At the rev-vdW-DF2 level, B in place of one Si atom 0.6 Å below the Si-terminated hexagonal MoSi2(10-11) surface shows a height of B relative to the top atomic plane of the clean surface of -1.19 angstrom, a B offset from the lattice site of 0.65 angstrom, a r(B–nearest Si) of 2.11 angstrom, a r(B–nearest Mo) of 2.27 angstrom, a Bader charge of the boron atom of -0.79 e and a maximum relaxation distance of any host atom of 0.14 angstrom.
According to rev-vdW-DF2, one boron atom incorporated in delta-phase Ni2Si at the silicon lattice site 3.5 Å below the (100) surface terminated by nickel (indices refer to a cell with b < a < c) has a height of B relative to the top atomic plane of the clean surface of -3.74 angstrom, a B offset from the lattice site of 0.26 angstrom, a r(B–nearest Ni) of 2.02 angstrom, a Bader charge of the boron atom of -0.08 e and a maximum relaxation distance of any host atom of 0.47 angstrom.